[GGA-PBEsol] PtNi₆Au (#123), biaxially strained by -2.25% in the (001) plane, cell otherwise fixed (remark: doubtful): energy relative to the unstrained structure = 19.91 meV atom⁻¹
[GGA-PBEsol] Cs₃Ag₂I (#123), uniaxially strained by -3% along [100]: energy relative to the unstrained structure = 1.902 meV atom⁻¹, uniaxial stress (+ tensile, − compressive) = -0.454 GPa
[GGA-PBEsol] Ga₃AlN₃P (#160), -1% equibiaxial strain in (0001): energy relative to the unstrained structure = 2.923 meV atom⁻¹, half-trace of the in-plane stress tensor (compression negative) = -3.515 GPa
[r²SCAN] NbW₂Mo₄ (#12), uniaxially strained by -0.8% along [001] (remark: doubtful): energy relative to the unstrained structure = 1.038 meV atom⁻¹
[MACE-MPA-0+D3(BJ) (machine-learned potential)] AuCl₃ (#14), +2% equibiaxial strain in (001): energy relative to the unstrained structure = 1.022 meV atom⁻¹, half-trace of the in-plane stress tensor (compression negative) = 0.268 GPa
[GGA-PBEsol] In₆GaAs₆Sb (#160), biaxially strained by +3.6% in the (0001) plane, cell otherwise fixed: energy relative to the unstrained structure = 26.82 meV atom⁻¹, half-trace of the in-plane stress tensor (compression negative) = 3.905 GPa
[PET-OMat-S (machine-learned potential)] ordered Hf₃Al₀.₅Ga₀.₅N (#38), uniaxially strained by +0.8% along [001]: energy relative to the unstrained structure = 0.546 meV atom⁻¹, uniaxial stress (+ tensile, − compressive) = 1.255 GPa
[MACE-MPA-0 (machine-learned potential)] Pt5InGe (P4/mmm), +0.75% biaxial strain in the (001) plane: energy relative to the unstrained structure = 1.260 meV atom⁻¹, half-trace of the in-plane stress tensor (compression negative) = 1.587 GPa
[r²SCAN] high-temperature BaSiO₃, +2.4% equibiaxial strain in (001) (remark: doubtful: two programs disagree under PBEsol): energy relative to the unstrained structure = 6.951 meV atom⁻¹
[r²SCAN] In₆S₇ (#11), uniaxially strained by -1.6% along [010]: energy relative to the unstrained structure = 1.565 meV atom⁻¹, uniaxial stress (+ tensile, − compressive) = -1.289 GPa
[PET-OMat-S (machine-learned potential)] CoPd₄In₃ (#10), +0.8% equibiaxial strain in (001): energy relative to the unstrained structure = 0.562 meV atom⁻¹, half-trace of the in-plane stress tensor (compression negative) = 0.688 GPa
[GGA-PBEsol] BaVNiP₂ (#119), +1% equibiaxial strain in (001): energy relative to the unstrained structure = 1.641 meV atom⁻¹, half-trace of the in-plane stress tensor (compression negative) = 1.521 GPa